1. CdCaI₄ in C2/m: LDA (remark: doubtful) hole mass (harmonic mean over directions) 0.626 m_e